amorphous HfO2 with 6.7 OH per nm², carrying the product of Mo(cht)(CO)3 → Mo(cht)(CO)2* + CO, reaction Mo(cht)(CO)2* + H2 → Mo(cht)(CO)(H2)* + CO (with further changes of bonds), 1.19 nm² cell by optB88-vdW//r2SCAN+rVV10 (remark: not checked against measurements; a higher saddle may lie on the way; a lower path may exist; one patch of a glass that a learned potential made; the precursor's own reaction is doubtful; the reference surface relaxed to a lower form; the surface rearranged as it relaxed) => Ea from the adsorbed state 2.59 eV, ETS − E(separated reactants) 2.46 eV
TiN(111), with a full layer of NH in the places of the next N, reaction N-H* + MoOCl4 → N-MoOCl3* + HCl, 0.93 nm² cell by RPBE//r2SCAN+rVV10 (remark: r2SCAN+rVV10 missed its lab check on barriers; crowded by its periodic images; its electronic state is in doubt; the adsorbed molecule is an ion; the path was followed in a higher electronic state; the saddle may be that of another motion) => Ea from the adsorbed state 2.02 eV
dehydrated a-SiO2 (1.4 free OH nm⁻², strained and exposed Si), reaction O-H* + RuCp2 → O-Ru(C5H5)* + CpH (RuCp2 = bis(cyclopentadienyl)ruthenium), 1.45 nm² supercell by r2SCAN+rVV10 (remark: this method missed its lab check on barriers; one patch of a glass that a learned potential made; the slab has a lower form) => Ea from the adsorbed state 2.03 eV, ETS − E(separated reactants) 1.19 eV